{"formula": "YBr", "sg": "P-3m1, No. 164", "case": "lattice fixed to that of YI", "xc": "DFT-LDA", "density of electronic states g(E) within roughly 0.2 eV on either side of the Fermi level [states/eV per atom]": 1.576, "average Fermi velocity [10⁵ m/s]": 1.715}
{"formula": "ZrAlInC", "sg": "P-6m2", "xc": "DFT (r2SCAN)", "enthalpy of formation [eV atom⁻¹]": -0.35}
{"formula": "NbSiC2", "sg": "P63mc, No. 186", "xc": "MACE-MPA-0 (machine-learned potential)", "B_0 [GPa]": 124}
{"formula": "2H-SnS2", "sg": "P-3m1", "experiment": "smallest direct gap = 2.88 eV (CdI2 type, single crystal, forbidden direct transitions, optical absorption)", "xc": "GW (G0W0@PBE)", "calculated minimum direct band gap [eV]": 2.491}